Calculated properties

At the DFT-PBEsol level, a (001)-oriented Al$_{2}$Cu surface (#71) (t$_{film}$ = 8.3 Å) shows a surface energy of 1.07 J/m². At the PET-OMat-S+D3(BJ) (machine-learned potential) level, BiSbSe$_{2}$Te (#160) shows a c$_{44}$ of 23.01 GPa and a VRH Poisson's ratio of 0.272. According to DFT-PBEsol, a (100)-oriented iron diboride surface (#62) (t$_{film}$ = 7.2 Å) has a work function Φ of 5.35 eV. At the PBE+D3(BJ) level, Hf2ZrS3Se3 (P3m1) shows a unit cell dimension a of 3.673 Å and a lattice parameter c of 17.71 Å.